DFT results

r²SCAN gives MoBO3 (space group P6_322, #182) a total magnetic moment per atom of 0.00 Bohr magnetons per atom.
HSE06 predicts that MgCdSnGeP4 (space group I-4) has an E_form of -0.27 eV per atom.
r²SCAN gives the (10-11) surface of SrGe8O2 (space group P-3m1) a surface energy per unit area of 1.02 J m-2.
PBEsol gives Al8Mg3Si3P14 (space group Pm, #6) a volume of 20.6 A^3/atom.
r²SCAN predicts that Al4NiDy (space group Cmcm, #63) has a shear modulus of 67 GPa and a modulus of elasticity of 166 GPa.
r²SCAN gives aluminum orthoborate (AlBO3) (space group P6_322, #182) an E_form of -2.86 eV per atom.
r²SCAN predicts that Ni2SbAs (space group Pmmn, #59) has a volume of 15.6 A^3/atom.
r²SCAN predicts that V3O4 (space group I4/mmm, #139) has a volume of 9.8 A^3/atom.
r²SCAN gives Pt7AsS13 (space group P2/m, #10) a mass density of 7.23 g/cc, an energy relative to the most stable decomposition products of 17 meV/atom and an energy of cohesion of 4.30 eV per atom.
r2SCAN+rVV10 predicts that SnBi2Sb2 (space group P3m1) (no spin) has a computed E_gap of 0.00 eV.
PBEsol, with HSE06's band energies gives AlGaP2 (space group P6_3mc, #186) (carriers: holes) an acoustic-phonon contribution to the hole resistivity, to the nearest 5% of 15 % and a hole density-of-states effective mass (HSE06 bands) of 0.82 m₀.
the Bethe-Salpeter equation (on r2SCAN's bands) predicts that ZrMo2O8 (space group C2/m) has a lowest singlet exciton binding energy from the Bethe–Salpeter equation of 1.076 eV, a singlet–triplet energy gap ΔEST of 435.3 meV, a lowest bright exciton oscillator strength for optimally polarised light of 0.8 per nm³, a total oscillator strength of the lowest bright exciton of 0.26 per nm³, an E(first non-dark singlet) − E(S1) of 0.000 meV and an energy offset ΔE of the lowest optically bright exciton from the lowest singlet state of 118 meV.